Within r2SCAN+rVV10, the (100) surface of La5PSe4 (space group I4/mmm) (8.5 Å film) is found to have a WF of 2.4 eV.